Calculated properties

HSE06 gives a neutral Si vacancy in RuAl6Si2 (P31m) (27-atom cell) an average DOS within approximately ±0.4 eV of the Fermi level of 0.291 states/eV per atom. HSE06 predicts that the (001) surface of Pt5Ni7 (C2/m) (11.0 Å film) (remark: doubtful: it includes the strain energy of another functional's geometry) has a surface energy per unit area of 2.06 J/m^2. SG4 gives Sc5Ir4Ga (P4/mmm) (remark: doubtful: it includes the strain energy of another functional's geometry) an E<sub>f</sub> of -0.89 eV atom⁻¹. HSE06 gives the (110) surface of hafnium niobium titanium carbide Hf<sub>2</sub>Nb<sub>3</sub>TiC<sub>6</sub> (No. 12) (9.0 Å thick layer) a work function Φ of 3.36 eV. MS1 gives the Ba-Mg-Ga compound BaMg<sub>3</sub>Ga<sub>2</sub> (No. 12) (remark: doubtful: it includes the strain energy of another functional's geometry) an E<sub>f</sub> of -0.28 eV atom⁻¹. SevenNet-0 (machine-learned potential) gives the copper silver bismuth oxide CuAg<sub>3</sub>Bi<sub>2</sub>O<sub>8</sub> (No. 2) a B<sub>0</sub> of 105 GPa. rVV10 predicts that Mo<sub>2</sub>SSe<sub>2</sub>Te (No. 12) has a conduction-band effective mass of 0.83 m₀. HSE12s gives P substituting for Se (site 3 of 3) in La6GeSe5 (C2/m) (1 in 15) an average DOS within approximately ±0.4 eV of the Fermi level of 0.366 states/eV per atom. MS-PBEl gives a neutral As-on-Si antisite in TaVSi<sub>2</sub>As<sub>2</sub> (No. 99) (calculated in a cell of 24 atoms) an average DOS within approximately ±0.4 eV of the Fermi level of 0.268 states/eV per atom. PBEsol gives the barium silver germanide BaAg<sub>2</sub>Ge<sub>2</sub> (No. 69) a B<sub>0</sub> of 69 GPa. PBEsol gives a (100)-oriented film of Ta-W-Mo compound Ta<sub>2</sub>WMo<sub>6</sub> (thickness t ≈ 12 Å (ordered-cell indices)) an average DOS within approximately ±0.2 eV of the Fermi level of 0.663 states/eV per atom. EV93 predicts that the Zr-Ti-Nb compound ZrTi<sub>2</sub>Nb<sub>6</sub> (No. 12) has an average DOS within approximately ±0.2 eV of the Fermi level of 1.647 states/eV per atom.